Q: What does DFT-r2SCAN give for CuPdSbS3 [No. 19]?
A: The electrons per atom (filled shells, Sb 5p) is 2.5, the electrons per atom (filled shells, S 3p) is 4.6 and the band centre from the valence band top (filled shells, S 3p) is -3.87 eV.

Task: estimate the r²SCAN+U result for Cs2Co(SO4)2·6H2O [P21/c].
Answer: electrons per atom (filled shells, S 3p) 1.2, band centre from the valence band top (filled shells, S 3p) -6.20 eV, electrons per atom (filled shells, O 2p) 5.0 and band centre from the valence band top (filled shells, O 2p) -3.64 eV

Q: What does DFT-r2SCAN give for ThCu2Si2 [I4/mmm]?
A: The electrons per atom (filled shells, Th 6d) is 3.0, the band centre from the Fermi level (filled shells, Th 6d) is -3.47 eV, the electrons per atom (filled shells, Th 5f) is 0.6, the band centre from the Fermi level (filled shells, Th 5f) is -2.19 eV, the electrons per atom (filled shells, Cu 3d) is 9.7 and the band centre from the Fermi level (filled shells, Cu 3d) is -4.14 eV.

Q: What does DFT-r2SCAN give for RbEu4F10 [No. 139]?
A: The electrons per atom (filled shells, F 2p) is 5.6 and the band centre from the Fermi level (filled shells, F 2p) is -6.61 eV.

Q: What does DFT-r2SCAN give for Rb3TeF7 [No. 127]?
A: The electrons per atom (filled shells, Rb 4p) is 6.0, the band centre from the valence band top (filled shells, Rb 4p) is -8.89 eV, the electrons per atom (filled shells, Te 5s) is 1.8, the band centre from the valence band top (filled shells, Te 5s) is -8.01 eV, the electrons per atom (filled shells, Te 5p) is 1.4 and the band centre from the valence band top (filled shells, Te 5p) is -6.07 eV.

Q: What does DFT-r2SCAN give for Au6GaBi [No. 123]?
A: The electrons per atom (filled shells, Au 5d) is 9.7, the band centre from the Fermi level (filled shells, Au 5d) is -4.62 eV, the electrons per atom (filled shells, Ga 4s) is 1.4, the band centre from the Fermi level (filled shells, Ga 4s) is -6.91 eV, the electrons per atom (filled shells, Ga 4p) is 2.3 and the band centre from the Fermi level (filled shells, Ga 4p) is -4.42 eV.

Q: What does DFT-r2SCAN give for GdCu2O4 [No. 88]?
A: The electrons per atom (filled shells, Gd 5d) is 1.2, the band centre from the valence band top (filled shells, Gd 5d) is -3.80 eV, the electrons per atom (filled shells, Gd 4f) is 7.1, the band centre from the valence band top (filled shells, Gd 4f) is -3.15 eV, the electrons per atom (filled shells, Cu 3d) is 9.1 and the band centre from the valence band top (filled shells, Cu 3d) is -3.14 eV.

Task: estimate the DFT-r2SCAN result for LaCuZn2Ga [No. 44].
Answer: electrons per atom (filled shells, Zn 3d) 9.9, band centre from the Fermi level (filled shells, Zn 3d) -7.28 eV, electrons per atom (filled shells, Ga 4s) 1.4, band centre from the Fermi level (filled shells, Ga 4s) -6.24 eV, electrons per atom (filled shells, Ga 4p) 2.9 and band centre from the Fermi level (filled shells, Ga 4p) -2.43 eV

Task: estimate the DFT-r2SCAN result for Sc5Pt4Au [No. 123].
Answer: electrons per atom (filled shells, Sc 3d) 1.8, band centre from the Fermi level (filled shells, Sc 3d) -3.00 eV, electrons per atom (filled shells, Pt 5d) 9.0, band centre from the Fermi level (filled shells, Pt 5d) -3.88 eV, electrons per atom (filled shells, Au 5d) 9.6 and band centre from the Fermi level (filled shells, Au 5d) -5.16 eV

Q: What does r²SCAN+rVV10 give for Y4BiS2 [No. 63]?
A: The electrons per atom (filled shells, Y 4d) is 2.2, the band centre from the Fermi level (filled shells, Y 4d) is -2.64 eV, the electrons per atom (filled shells, Bi 6s) is 1.6, the band centre from the Fermi level (filled shells, Bi 6s) is -11.48 eV, the electrons per atom (filled shells, Bi 6p) is 3.8 and the band centre from the Fermi level (filled shells, Bi 6p) is -3.04 eV.

Q: What does r²SCAN+rVV10 give for C24H18N4 [No. 2]?
A: The electrons per atom (filled shells, C 2p) is 2.8, the band centre from the valence band top (filled shells, C 2p) is -4.84 eV, the electrons per atom (filled shells, H 1s) is 0.7, the band centre from the valence band top (filled shells, H 1s) is -5.85 eV, the electrons per atom (filled shells, N 2p) is 3.4 and the band centre from the valence band top (filled shells, N 2p) is -3.64 eV.

Q: What does DFT-r2SCAN give for calciborite (calcium metaborate) [No. 56]?
A: The electrons per atom (filled shells, B 2p) is 1.1, the band centre from the valence band top (filled shells, B 2p) is -4.72 eV, the electrons per atom (filled shells, O 2p) is 5.0 and the band centre from the valence band top (filled shells, O 2p) is -2.57 eV.

Q: What does DFT-r2SCAN give for LiAlGeS4 [No. 82]?
A: The electrons per atom (filled shells, Al 3p) is 1.6, the electrons per atom (filled shells, Ge 4s) is 1.2, the band centre from the valence band top (filled shells, Ge 4s) is -9.38 eV, the electrons per atom (filled shells, Ge 4p) is 2.1, the electrons per atom (filled shells, S 3p) is 4.7 and the band centre from the valence band top (filled shells, S 3p) is -1.76 eV.

Task: estimate the DFT-r2SCAN result for Y2GaSi2 [No. 127].
Answer: electrons per atom (filled shells, Si 3p) 2.9 and band centre from the Fermi level (filled shells, Si 3p) -3.24 eV

Task: estimate the r²SCAN+rVV10 result for C5H8NO8PSr2 [No. 2].
Answer: electrons per atom (filled shells, N 2p) 3.3, band centre from the valence band top (filled shells, N 2p) -3.71 eV, electrons per atom (filled shells, H 1s) 0.6 and band centre from the valence band top (filled shells, H 1s) -5.53 eV

Q: What does DFT-r2SCAN give for Hf3Cu6Ga5 [No. 71]?
A: The electrons per atom (filled shells, Ga 4p) is 2.7 and the band centre from the Fermi level (filled shells, Ga 4p) is -3.35 eV.

Task: estimate the r²SCAN+U result for FeGeMoO6 [No. 102].
Answer: electrons per atom (filled shells, Mo 4d) 3.5, band centre from the valence band top (filled shells, Mo 4d) -3.90 eV, electrons per atom (filled shells, O 2p) 5.0 and band centre from the valence band top (filled shells, O 2p) -3.18 eV

Q: What does DFT-r2SCAN give for Na4LaCe3S8 [No. 166]?
A: The electrons per atom (filled shells, S 3p) is 4.8 and the band centre from the valence band top (filled shells, S 3p) is -3.09 eV.

Q: What does DFT-r2SCAN give for TbMn4Al8 [I4/mmm]?
A: The electrons per atom (filled shells, Tb 5d) is 2.4, the band centre from the Fermi level (filled shells, Tb 5d) is -2.50 eV, the electrons per atom (filled shells, Mn 3d) is 5.8, the band centre from the Fermi level (filled shells, Mn 3d) is -2.40 eV, the electrons per atom (filled shells, Al 3p) is 2.3 and the band centre from the Fermi level (filled shells, Al 3p) is -3.63 eV.

Task: estimate the r²SCAN+rVV10 result for C14H18N2O [No. 2].
Answer: electrons per atom (filled shells, N 2p) 3.5 and band centre from the valence band top (filled shells, N 2p) -5.40 eV

Task: estimate the DFT-r2SCAN result for Ba2Ir2Sn [No. 15].
Answer: electrons per atom (filled shells, Sn 5p) 3.2 and band centre from the Fermi level (filled shells, Sn 5p) -2.71 eV

Q: What does DFT-r2SCAN give for B4PoO8 [No. 15]?
A: The electrons per atom (filled shells, B 2p) is 1.1, the band centre from the valence band top (filled shells, B 2p) is -5.99 eV, the electrons per atom (filled shells, Po 6p) is 1.7, the band centre from the valence band top (filled shells, Po 6p) is -4.41 eV, the electrons per atom (filled shells, O 2p) is 4.9 and the band centre from the valence band top (filled shells, O 2p) is -3.47 eV.

Task: estimate the DFT-r2SCAN result for ZrSnGe [Cmcm].
Answer: electrons per atom (filled shells, Ge 4s) 1.4, band centre from the Fermi level (filled shells, Ge 4s) -9.12 eV, electrons per atom (filled shells, Ge 4p) 2.8 and band centre from the Fermi level (filled shells, Ge 4p) -3.71 eV

Q: What does DFT-r2SCAN give for TiNbB2 [Amm2]?
A: The electrons per atom (filled shells, Ti 3d) is 2.8, the band centre from the Fermi level (filled shells, Ti 3d) is -1.86 eV, the electrons per atom (filled shells, Nb 4d) is 4.1, the band centre from the Fermi level (filled shells, Nb 4d) is -2.55 eV, the electrons per atom (filled shells, B 2p) is 2.6 and the band centre from the Fermi level (filled shells, B 2p) is -3.67 eV.